{"compound": "LaPt5", "space_group": "P6/mmm", "method": "the bands' velocities (r2SCAN, with PBEsol's spin-orbit correction)", "r2SCAN plasma energy including any spin-orbit correction [eV]": 4.12}
{"compound": "Sc₄PbTe₃", "space_group": "I4/mmm, no. 139", "method": "the bands' velocities (r2SCAN, with PBEsol's spin-orbit correction)", "r2SCAN plasma energy including any spin-orbit correction [eV]": 3.77}